Simulation summary

Calculations on Co₈Pr₃LaP₈ (P4/mmm, #123) with r²SCAN (remark: 4f moments left out; the magnetic order is undecided) yield a net spin moment of 0.3 Bohr magnetons per atom.

Calculations on Sc6N5 (C2/m) with r²SCAN yield a net spin moment of 0.0 Bohr magnetons per atom.

Calculations on Zn₂CdSe₃ (Imm2, #44) with r2SCAN+rVV10 yield a net spin moment of 0.0 Bohr magnetons per atom.

With HSE, we obtain for Cu₁₆Sr₈O₁₅S (Fmm2, #42) a net spin moment of 0.0 Bohr magnetons per atom.

With r²SCAN, we obtain for ScRuZn2 (Fm-3m) a net spin moment of 0.0 Bohr magnetons per atom.

With r2SCANh, we obtain for PtGeSe (Pca2₁, #29) a net spin moment of 0.0 Bohr magnetons per atom.

With vdW-DF3-opt2, we obtain for 1T-SiTe₂ a net spin moment of 0.0 Bohr magnetons per atom.

Calculations on Lu₁₁Y₁₂PdO₄₈ (Cm, #8) with r²SCAN (remark: the magnetic order is undecided) yield a net spin moment of 0.0 Bohr magnetons per atom.